With r²SCAN+SOC, we obtain for V_{Al}× in CaScPt2Al in I-4m2 (45-site supercell, all Δμ = 0 relative to the elemental phases) (remark: doubtful: it includes the strain energy of another functional's geometry) a formation energy of 2.07 eV.